DFT results

With RPBE//r²SCAN+rVV10, we obtain for the reaction O-H* + TiCp(NMe2)3 → O-Ti(C5H5)(NMe2)2* + HNMe2 (first ligand exchange) on α-cristobalite SiO₂(101) with a single-silanol density of 4.9 nm⁻² (cell area 1.63 nm²) (remark: not checked against measurements; includes a rearrangement after desorption) a desorption energy of the gaseous product of -1.33 eV.

With rev-vdW-DF2//r²SCAN+rVV10, we obtain for the etch step (*N)2(*NH)Si(OH) + HF(g) + H2O(g) → (*N)(*NH)SiF(OH) + *NH + H2O(g) (HF breaking the Si-N back bond (to *N), with H2O as the proton's relay) on β-Si₃N₄(0001) with OH and NH coverages of 6.0 and 6.0 nm⁻² (cell area 1.50 nm²) (remark: not checked against measurements; a better way to the gas may need less; the surface is metastable, as it has a lower form) a desorption energy of the gaseous product of 0.49 eV.